DFT results

Nb2CoCu (space group I4/mmm, No. 139), uniaxial strain ∥ [110]: +3% by MACE-MPA-0 (machine-learned potential) => energy difference ΔE with respect to the unstrained lattice 4.308 meV atom⁻¹, longitudinal stress in uniaxial tension (+) or compression (−) 2.835 GPa
SnGeSSe3 (space group P3m1, No. 156), ε_biax = +2.4% in the (0001) plane by SevenNet-0+D3(BJ) (machine-learned potential) => energy difference ΔE with respect to the unstrained lattice 8.782 meV atom⁻¹, average in-plane stress (σ_xx + σ_yy)/2 (tensile > 0) 2.428 GPa
TiS (space group P-6m2, No. 187), ε_biax = +0.8% in the (11-20) plane by PET-OMAD-S (machine-learned potential) => energy difference ΔE with respect to the unstrained lattice 1.793 meV atom⁻¹, average in-plane stress (σ_xx + σ_yy)/2 (tensile > 0) 2.524 GPa
NbCo2 (space group P63/mmc), -3% biaxial strain in the (10-10) plane by PET-OMat-S (machine-learned potential) => energy difference ΔE with respect to the unstrained lattice 29.30 meV atom⁻¹, average in-plane stress (σ_xx + σ_yy)/2 (tensile > 0) -13.12 GPa
GaAl6Sb4As3 (space group R3m, No. 160), ε_biax = -1.5% in the (0001) plane by PET-OMAD-S (machine-learned potential) => energy difference ΔE with respect to the unstrained lattice 4.325 meV atom⁻¹, average in-plane stress (σ_xx + σ_yy)/2 (tensile > 0) -1.801 GPa
B20 CoGe, ε_biax = -3.6% in the (001) plane by vdW-DF2 => energy difference ΔE with respect to the unstrained lattice 11.00 meV atom⁻¹, average in-plane stress (σ_xx + σ_yy)/2 (tensile > 0) -3.854 GPa
GdNbO4 (space group I41/a), +2.4% biaxial strain in the (001) plane, other dimensions held by CHGNet 0.3.0 (machine-learned potential) => energy difference ΔE with respect to the unstrained lattice 13.52 meV atom⁻¹, average in-plane stress (σ_xx + σ_yy)/2 (tensile > 0) 6.404 GPa
Bi2TeO6 (space group Cmce, No. 64), ε_biax = -2% in the (100) plane by PBEsol => energy difference ΔE with respect to the unstrained lattice 8.286 meV atom⁻¹, average in-plane stress (σ_xx + σ_yy)/2 (tensile > 0) -4.727 GPa
CdTl4P4Se (space group R3m), +2.4% uniaxial strain along [1-100] by BEEF-vdW => energy difference ΔE with respect to the unstrained lattice 2.772 meV atom⁻¹, longitudinal stress in uniaxial tension (+) or compression (−) 1.311 GPa
2H-AlP, -2.25% biaxial strain parallel to (0001), zero out-of-plane strain by GFN1-xTB (tight binding) => energy difference ΔE with respect to the unstrained lattice 12.45 meV atom⁻¹, average in-plane stress (σ_xx + σ_yy)/2 (tensile > 0) -4.360 GPa
MgPd3Cu2 (space group P-3m1, No. 164), ε_biax = +4.5% in the (10-10) plane by PBEsol => energy difference ΔE with respect to the unstrained lattice 35.41 meV atom⁻¹, average in-plane stress (σ_xx + σ_yy)/2 (tensile > 0) 8.627 GPa
CoCu11 (space group C2/m), +1.5% biaxial strain in the (010) plane by PBEsol (remark: doubtful) => energy difference ΔE with respect to the unstrained lattice 4.447 meV atom⁻¹
C4Si (space group R3m, No. 160), [0001] axis strained by +2.4%, remaining dimensions unchanged by MEAM (force field) => energy difference ΔE with respect to the unstrained lattice 7.616 meV atom⁻¹, longitudinal stress in uniaxial tension (+) or compression (−) 14.72 GPa
Sc4Co2NiZn (space group R-3m), +4.5% uniaxial strain along [1-100], other dimensions held by MACE-MPA-0 (machine-learned potential) => energy difference ΔE with respect to the unstrained lattice 15.03 meV atom⁻¹, longitudinal stress in uniaxial tension (+) or compression (−) 6.260 GPa
NaYCo4O8 (space group F-43m, No. 216), ε_biax = -3% in the (001) plane by r2SCAN => energy difference ΔE with respect to the unstrained lattice 5.878 meV atom⁻¹, average in-plane stress (σ_xx + σ_yy)/2 (tensile > 0) -3.022 GPa
BaCu4Se3 (space group Cmcm), +1.5% biaxial strain in the (100) plane by r2SCAN => energy difference ΔE with respect to the unstrained lattice 2.489 meV atom⁻¹, average in-plane stress (σ_xx + σ_yy)/2 (tensile > 0) 1.351 GPa, electronic density of states near the Fermi level (within about 0.4 eV) 0.059 states/eV per atom